{"compound": "B4 ZnO", "system": "F diffusing interstitially, path: the lowest for long-range travel within one plane, charge -1", "method": "hybrid DFT (HSE06)", "remark": "a rival form or path lies close; not checked against measurements", "lowest eigenvalue of the saddle-point elastic dipole tensor relative to the orientation-averaged ground state (positive for lattice expansion) [eV]": -0.2, "intermediate principal value of the saddle-point elastic dipole tensor relative to the orientation-averaged ground state (positive = expansive) [eV]": 0.8, "highest principal value of the activation elastic dipole tensor (saddle point minus orientation-averaged ground state, positive for expansion) [eV]": 4.7}
{"compound": "OH-terminated α-cristobalite SiO2(101) bearing 4.9 single Si–OH groups per square nanometer", "system": "Zr atom (bonded to 4 I, and to O of the surface) of intact adsorbed ZrI4, at a coverage of 0.61/nm²", "method": "PBEsol ΔSCF on r2SCAN+rVV10 geometries", "remark": "its lab check passed, but had no case like this; its calibration, in a metal, may not carry over; less sure for a transition metal in a compound", "EB(Zr 3d5/2) (adsorbate-free surface E_vac = 0, calibrated to one experimental line) [eV]": 187.05}
{"compound": "an adlayer of dmap on Ni-terminated δ-Ni2Si(100) (axes b < a < c)", "system": "1.57 nm² cell, dmap: 1-dimethylamino-2-propoxide", "method": "rev-vdW-DF2", "surface work function at 0.6 adsorbates/nm² [eV]": 4.03, "mean net charge per adsorbate from Bader analysis, coverage 0.6 per nm² [e]": -0.67, "surface work function at 1.3 adsorbates/nm² [eV]": 3.43, "mean net charge per adsorbate from Bader analysis, coverage 1.3 per nm² [e]": -0.69, "surface work function at 1.9 adsorbates/nm² [eV]": 3.01, "mean net charge per adsorbate from Bader analysis, coverage 1.9 per nm² [e]": -0.72}
{"compound": "a free-standing (101) film of 6 cation layers cut from polar orthorhombic (Pmn21) HfO2", "system": "indexed on a 3.4 × 5.1 × 3.8 Å cell, with 1 × (OH⁻ added on the positive face and H⁺ added on the negative face) per 26 Å² cell, faces named by its polarization as cut", "method": "HSE06 on r2SCAN+rVV10 geometries", "remark": "not checked against measurements", "relative energy of the parent bulk polymorph, referenced to bulk monoclinic P21/c [meV per cation]": 135.6}
{"compound": "YPb3", "space_group": "Pm-3m", "system": "r²SCAN geometry", "method": "DFT-PBEsol", "ρ₀λ product (constant mean free path approximation) [×10⁻¹⁶ Ω m²]": 10.2}
{"compound": "one Cr atom on a free-standing trigonal-prismatic (1H) MoTe2 monolayer lacking one Te atom in the upper face and the Te atom directly beneath it", "system": "relaxed adsorbed position, 61 atoms per periodic cell of the sheet", "method": "HSE06+rVV10 on r2SCAN+rVV10 geometries", "highest occupied level relative to vacuum on the atom side [eV]": -4.94, "LUMO level, with the atom-side vacuum level as zero [eV]": -3.79}
{"compound": "Si(111):H with one H per top Si", "system": "etch step (*Si)2SiF2 + HF(g) + NH3(g) → (*Si)SiF3 + *SiH + NH3(g) (HF breaking the Si-Si back bond, with NH3 as the proton's relay; once the site has reacted with 1 HF), 1.15 nm² surface cell", "method": "ωB97M-V//r2SCAN+rVV10 with a CCSD(T) cluster correction", "remark": "r2SCAN+rVV10 missed its lab check on barriers", "Ea from an intermediate [eV]": 0.73, "ΔETS (relative to the separated reactants) [eV]": -0.07, "Ea,rev (from the adsorbed products) [eV]": 1.43, "highest overall barrier between any state and a later state, with the desorption step counted [eV]": 0.77}
{"compound": "dissociative electron ionisation of an isolated BOBr molecule into BBr⁺, atomic oxygen and 2 outgoing electrons", "method": "B2GP-PLYP-D3(BJ)//ωB97X-D3(BJ)", "remark": "not checked against measurements", "thermodynamic threshold energy at 0 K [eV]": 17.87}
{"compound": "Rh in place of one Sc atom 2.6 Å below the Al/Sc-terminated Al3Sc(111) surface", "method": "r2SCAN+rVV10 on rescaled rev-vdW-DF2 geometries", "remark": "the same calculation in rev-vdW-DF2 missed its lab check on pure metals", "formation energy of substitutional Rh on the Sc site (referenced to the elemental solids) [eV]": 0.48, "segregation energy E_seg with respect to the same type of site at a depth of 4.9 Å (negative if this site is favoured) [eV]": -0.64}
{"compound": "amorphous mixed oxide of indium, gallium and zinc in the atomic proportions 2:1:3", "system": "O atom (bonded to 1 In and 3 Zn; 2.84 Å from the defect) at an O vacancy holding one H (charge -1; as H on metal; the missing O was bonded to 2 In and 1 Zn; nearest metals Zn at 1.8 Å, In at 2.1 Å, In at 2.3 Å, In at 3.3 Å and In at 3.4 Å)", "method": "HSE06 on r2SCAN geometries", "remark": "such values missed their lab check; a learned potential made the glass; metals trap two of the electrons, and in HSE06 such forms are almost never as stable as charge +1; includes a lasting rearrangement of the glass", "C_Q(¹⁷O) [MHz]": -2.09}
{"compound": "periodic stack of TiO2 and ZrO2 (001) layers sharing one rutile lattice", "system": "1 and 3 cation planes in turn, stress-free, space group Cmmm, the ideal rutile cell's axes a ≤ b", "method": "PBEsol on r2SCAN+rVV10 geometries", "remark": "this method missed its lab check", "high-frequency dielectric constant along a": 5.51, "bb component of the electronic dielectric tensor": 5.51, "optical permittivity ε∞ along c": 6.22}
{"compound": "dissociative electron attachment to gas-phase ReI4 yielding I⁻ and ReI3", "method": "r2SCAN-D4//ωB97X-D3(BJ)", "remark": "not checked against measurements", "thermodynamic threshold energy at 0 K [eV]": -0.66}